Formula & Symmetry & Functional & Remark & mh* (harmonic average over directions) [m0] \\
\hline
ordered Mg₀.₅Cd₀.₅At₂ & No. 88 & rVV10 & doubtful & 0.478 \\